Computed values

Formula	Case	Functional	Ru–O distance (bond broken in the reaction) [Å]	Mayer bond order (MBO) of the Ru–O bond cleaved during the reaction	Si–H distance (bond broken in the reaction) [Å]	Mayer bond order (MBO) of the Si–H bond cleaved during the reaction	Ru-H bond distance (bond that forms during the reaction) [Å]	Ruthenium-hydrogen bond order from Mayer analysis for the bond that the reaction forms
product complex of the gas-phase ligand exchange Ru(acac)2(CO)2 + SiH(CH3)3 → RuH(acac)(CO)2 + Si(CH3)3(OC(CH3)(CHC(CH3)(O)))	singlet; acac: acetylacetonate	ωB97X-D3(BJ)	2.24	0.14	3.03	0.02	1.58	0.88